formula; symmetry; system; measured; method; remark; average electron effective mass [mₑ]
cubic CdF₂; -; -4.5% uniaxial strain along [110]; unstrained CdF2 (Fm-3m): electron mass 0.4 m_e; vdW-DF-C09; -; 0.36
CdMnTi₂O₆; R3; -; -; PBE; -; 2.19
In₈Te₂Se₃S₃; Pm; +1% biaxial strain in the (001) plane; -; PBE+D3(BJ); doubtful: the gap is so narrow that the bands may be inverted; 0.07
Cu2InGaS4; I-4; -1.5% biaxial strain in the (001) plane; -; PBEsol+D3(BJ)+SOC; doubtful: the gap is so narrow that the bands may be inverted; 0.06
hexagonal diamond Si; P63/mmc; +4.5% biaxial strain in the (0001) plane; unstrained Si (phase not stated): electron mass 0.19 m_e (smallest effective mass); rSCAN; doubtful; 0.15
In₂GaAlO₆; R3; -0.75% uniaxial strain along [1-100]; -; PBEsol; -; 0.23
ordered Mg₀.₅Zn₀.₅Cl₂; Cmmm; -; -; PBE; -; 0.38
ordered Sc₀.₆Al₀.₄N; C2/m; +1.5% biaxial strain in the (100) plane; -; PBEsol; -; 0.32